Computed values

TiReSi(10-10) surface in P-62m, d_slab = 7.9 Å | r2SCAN (remark: doubtful: it includes the strain energy of another functional's geometry) | surface energy σ 2.9 J m-2